DFT results

| Formula | Symmetry | Method | Surface energy σ [J/m2] |
|---|---|---|---|
| (01-15)-oriented TaV2C2 surface | R-3m, rhombohedral | r2SCAN | 2.05 |